According to PBEsol+D3(BJ), urea phase IV (CH₄N₂O) (at 2 GPa) has an electron effective mass m* of 1.84 m_e.